DFT results

Pb2TiO3F2 (P4/nmm) by r²SCAN => energy of formation -2.58 eV per atom